Compound & Symmetry & Functional & Result \\
\hline
GeSi7 & No. 215 & GW (G₀W₀@r2SCAN) & calculated energy band gap 1.12 eV \\
BaSn2SrZn2 & No. 164 & HSE06 & calculated electronic band gap Eg with SOC included 0.00 eV \\
Pd2SnY & No. 11 & r2SCAN & principal component of the electric field gradient at the yttrium site -2.67 ×10²¹ V/m²; EFG asymmetry parameter η at the Y site 0.12; principal component of the electric field gradient at the tin site 7.66 ×10²¹ V/m²; EFG asymmetry parameter η at the Sn site 0.10 \\
AgBr6K4 & No. 128 & r2SCAN+rVV10 & electron effective mass m* 0.67 m_0 \\
GeIrSiY2 & No. 12 & r2SCAN & germanium 4p occupation number per atom 3.0; occupied Ge 4p band center relative to the Fermi level -2.73 eV; silicon 3p occupation number per atom 2.8; occupied Si 3p band center relative to the Fermi level -3.90 eV \\
K2O4Tc & No. 12 & r2SCAN & electron DOS effective mass 15 m_0; 300 K effective density of conduction-band states NC 1.4e+21 cm⁻³; gap to the next-higher conduction band in the same spin channel 0.00 eV; effective mass of a hole (m*h) 31 m_0; density of states effective mass of holes 17 m_0; effective density of states in the valence band at 300 K 1.7e+21 cm⁻³ \\
Y2Pd4AlSi3 & P-4m2 & r2SCAN & yttrium 4d occupation number per atom 2.0; occupied Y 4d band center relative to the Fermi level -2.50 eV; palladium 4d occupation number per atom 9.2; occupied Pd 4d band center relative to the Fermi level -4.12 eV; aluminum 3p occupation number per atom 2.2; occupied Al 3p band center relative to the Fermi level -3.49 eV \\
Ag2SbBr6 & Pnnm & r2SCAN+rVV10 & maximum ρλ over the transport axes 78.5 ×10⁻¹⁶ Ω m² \\
Pd2RhTe6 & No. 12 & r2SCAN+rVV10 & Pd 4d PDOS at EF (states/eV/Pd atom) 0.14; Rh 4d PDOS at EF (states/eV/Rh atom) 0.25; Te 5s PDOS at EF (states/eV/Te atom) 0.013; Te 5p PDOS at EF (states/eV/Te atom) 0.36 \\
KSe2SnTl & No. 12 & r2SCAN+rVV10 & electron effective mass m* 0.40 m_0 \\
BiY2 & No. 62 & r2SCAN+rVV10 & total spin moment M_spin with spin–orbit coupling (SOC) 1.10 μB per formula unit \\
As2InSr2 & No. 36 & r2SCAN+rVV10 & mass per unit volume 4.81 g/cc \\
Rb2Te3V & No. 2 & r2SCAN+rVV10 & formation energy per atom -0.87 eV/atom \\
Ir2La2Te & No. 194 & r2SCAN+rVV10 & Fermi-level density of states g(EF) in the presence of SOC 0.28 per eV per atom \\
FeNb2PdSn2 & No. 122 & r2SCAN & volume per atom 18.8 Å³/atom \\
Rb2Tl2RhO6 & C2/m & r2SCAN & Bader partial charge averaged over Rb sites 0.86 e; Bader partial charge averaged over Tl sites 1.44 e; Bader partial charge averaged over Rh sites 1.66 e; Bader partial charge averaged over O sites -1.04 e \\